1. ordered Hf₁.₅Zr₀.₅BiP(112̄0) slab [No. 156], 7.6 Å film: DFT-HSE06 density of states within about 0.2 eV of the Fermi energy 0.464 states/eV per atom